Within PBEsol, Si: the Si(001) surface with 3 O and 1 H added, structure 8f4bf8 is found to have a ΔE vs. initial structure of -0.10 eV.